[PBEsol] HgP2 (P63/mmc) (remark: doubtful): lattice constant c = 14.09 Å
[PBEsol] Au4TiCu (C2/m), 2:2 superlattice (remark: doubtful): lattice constant c = 8.147 Å